Calculated properties

Formula, Space group, Method, Result, experimental value
TiNiNa2O4, No. 10, r2SCAN+U, formation energy per atom -2.30 eV atom⁻¹, -
Cu2SiSe3, No. 9, r2SCAN+rVV10, D_calc 5.32 g/cm3; E_compound − E_competing phases 17 meV atom⁻¹; E_coh 3.88 eV atom⁻¹, "density = 5.237 g/cm³ (β, monoclinic, X-ray density)"